DFT results

Task: estimate the r²SCAN ΔSCF result for the Sn_Hf–Li_i pair in baddeleyite-type HfO2 (charge -1, atom: Li with 4 O at 1.83 to 1.98 Å, 4 Hf at 2.49 to 2.84 Å and 1 Sn at 2.65 Å, part of the defect) (remark: such values missed their lab check, which had only other elements).
Answer: core-level Li 1s binding-energy shift (relative to Li on Hf's site at charge -3) 0.45 eV, initial-state part of the Li 1s shift (relative to Li on Hf's site at charge -3) 1.33 eV and final-state (screening) part of the Li 1s shift (relative to Li on Hf's site at charge -3) -0.88 eV